Calculated properties

Calculations on monoclinic Sc4Te5Se in C2 with AM05 (remark: doubtful: it includes the strain energy of another functional's geometry) yield a ΔE_mix vs. R-3c Sc2Te3 and R-3c Sc2Se3 of 11.64 meV per atom.
Calculations on the (010) surface of Ag2HgGeSeTe3 in Cm (8.9 Å film) with GGA-PBEsol yield a surface energy γ of 0.32 J/m2.
Calculations on the point defect Se_O (site 1 of 2) in 9R-BaRuO3 (site fraction 1/18) with GGA-PBEsol yield a DOS near EF (about ±0.4 eV) of 0.593 states/eV per atom.
Calculations on tetragonal Ca2ScAg3 in P4/mmm with DFT-LDA yield a DOS near EF (about ±0.4 eV) of 0.754 states/eV per atom.